Crystal & Space group & Functional & 400–700 nm absorption cross section per volume of a sphere in water in the small-particle limit [μm²/μm³] & 700–1350 nm absorption cross section per volume of a sphere in water in the small-particle limit [μm²/μm³] \\
\hline
tetragonal SrNi$_{4}$Ge$_{4}$ & I4/m & r2SCAN meta-GGA & 15 & 2.7 \\